First-principles data

rev-vdW-DF2 run on adsorbed Ta(CH₃)₃(NH₂)Cl₂ on ε-TaN(101̄1) (N termination) (remark: a bond is so stretched that an adsorbate may be little more than its pieces; a pose with a barely broken bond is lower; some starts fell apart, so it may be short-lived) finished: nearest-neighbour Ta_ads–N_surf distance = 2.34 Å, shortest Ta_ads–Ta_surf distance = 2.97 Å, nearest-neighbour C_ads–N_surf distance = 1.48 Å, nearest-neighbour C_ads–Ta_surf distance = 2.26 Å, nearest-neighbour H_ads–Ta_surf distance = 2.08 Å, nearest-neighbour Cl_ads–Ta_surf distance = 2.44 Å